DFT results

Q: What does HSE06 on r²SCAN geometries give for an O atom (bonded to 1 In, 1 Ga and 1 Zn; 3.48 Å from the defect) at two interstitial H from a split H2 (charge 0; as one H on metal and a hydroxyl; the metals nearest to either H are Zn at 1.7 Å, Zn at 1.7 Å, Zn at 2.3 Å, Ga at 2.4 Å and Ga at 2.6 Å) in InGaZnO₄ (amorphous, low density, 5.53 g/cm³) (remark: such values missed their lab check; a learned potential made the glass)?
A: The C_Q (e²qQ/h) of ¹⁷O is 5.80 MHz.

Task: estimate the PBEsol ΔSCF on r²SCAN+rVV10 geometries result for a C atom (in C5HF6O2, which has no bond to the surface; bonded to 3 F and C; one of 2 alike) of reacted hexafluoroacetylacetone (enol) (split into C5HF6O2 (with no bond to the surface) and H (on N)) on AlN(0001) with NH₂ (θ = 3/4) and NH₃ (θ = 1/4) coadsorbed on separate top-layer Al atoms (surface concentration Γ = 1.00 nm⁻²) (remark: not checked against measurements; the slab has an unscreened polarization field; other products may be lower).
Answer: C 1s binding energy shift referenced to gas-phase 1,1,1,5,5,5-hexafluoro-2,4-pentanedione (C bonded to 3 F and C), mean over 2 such atoms -3.04 eV

Q: What does r2SCAN give for palladium at the titanium position (Pd_Ti) in rhombohedral BaO₃Ti (remark: the spin is unsure)?
A: The number of unpaired electrons in the +1 charge state is 1, the number of unpaired electrons in the 0 charge state is 0.0, the number of unpaired electrons in the -1 charge state is 1, the number of unpaired electrons in the -2 charge state is 2, the Pd local moment for q = +1 (PAW sphere) is 0.19 μ_B and the Pd local moment for q = -1 (PAW sphere) is 0.62 μ_B.

Q: What does transition-state theory with Eckart tunneling on ωB97M-V//ωB97X-D3(BJ) give for Mo(CH₃O)Cl₄ + CH₃OH → Mo(CH₃O)₂Cl₃ + HCl (gas-phase protonolysis) (remark: this method missed its lab check on rates; overstated, as the saddle lies below the reactants)?
A: The base-10 logarithm of the limiting high-pressure rate constant k_∞ in cm³ molecule⁻¹ s⁻¹ at 100 °C is -13.7, the base-10 logarithm of the limiting high-pressure rate constant k_∞ in cm³ molecule⁻¹ s⁻¹ at 200 °C is -14.0, the base-10 logarithm of the limiting high-pressure rate constant k_∞ in cm³ molecule⁻¹ s⁻¹ at 300 °C is -14.1 and the base-10 logarithm of the limiting high-pressure rate constant k_∞ in cm³ molecule⁻¹ s⁻¹ at 400 °C is -14.2.

Task: estimate the r²SCAN ΔSCF on r²SCAN+rVV10 geometries result for a C atom (bonded to H, O and C, and to N of the surface) of intact adsorbed MeCHO on a-Si₂N₂O with 1.7 NH₂/nm², 3.4 OH/nm² and 3.4 NH/nm² (surface concentration Γ = 0.85 nm⁻²) (remark: its lab check passed, but had no case like this; one small patch, and a learned potential made the glass; the surface is metastable, as it has a lower form; at best metastable, as a reacted form is lower).
Answer: E_B(C 1s) (adsorbate-free surface E_vac = 0, calibrated to one experimental line) 292.70 eV

Task: estimate the r2SCAN result for an O atom (bonded to 1 In and 2 Ga; 2.43 Å from the defect) at an O vacancy holding one H (charge +1; as H on metal; the missing O was bonded to 1 In and 3 Ga; nearest metals Ga at 1.9 Å, Ga at 1.9 Å, Ga at 2.2 Å, In at 2.3 Å and Ga at 3.4 Å) in amorphous In-Ga oxide (In:Ga = 1:2) (remark: such values missed their lab check; a learned potential made the glass).
Answer: C_Q (e²qQ/h) of ¹⁷O 5.52 MHz and quadrupolar asymmetry 0.22

Task: estimate the HSE06 result for fluorine at the oxygen position complexed with gallium at the aluminum position (F_O–Ga_Al) in θ-Al₂O₃ (charge 0, spin 1/2, on the Al site with 4 O at a mean 1.77 Å and the O site with 3 Al at a mean 1.83 Å, about Cs symmetry, nucleus: O with 3 Al at 1.77 to 1.88 Å, 3.46 Å from the atom with the most spin, mean of 2 alike) (remark: this charge is never the stable one).
Answer: isotropic hyperfine parameter a for ¹⁷O -10.5 MHz, anisotropic ¹⁷O hyperfine coupling constant b (A∥ = a + 2b) -0.89 MHz, C_Q(¹⁷O) 3.34 MHz, η_EFG 0.22, spin density integrated over the atom's Voronoi cell 0.009 electrons and N_s↑ − N_s↓ in the atom's PAW sphere 0.001 electrons

Task: estimate the transition-state theory on r²SCAN+rVV10 result for one NH3 molecule in GeO₂ with an amorphous structure (one amorphous cell, at the diffusion path's bottleneck, nearest atom 2.81 Å from its center in the gas-free matrix, minimum penetrant–matrix distance H–O 2.24 Å) (remark: not checked against measurements; a learned potential made the glass; one of the path's saddles is unconfirmed, so the barrier may be too low; a lower path may be missing; uncertain by an order of magnitude or more; a real film may be far more permeable).
Answer: common logarithm of that cell's permeation coefficient in mol/(m s Pa) for a dilute gas at 200 °C -12.1 and common logarithm of that cell's permeation coefficient in mol/(m s Pa) for a dilute gas at 400 °C -12.6